Calculated properties

With r2SCAN+rVV10, we obtain for Cs2AgCuF6 (space group No. 225) a spontaneous magnetization of 0.00 T.
With r2SCAN+U, we obtain for CoSbO4 (space group I41md) a spontaneous magnetization of 0.00 T.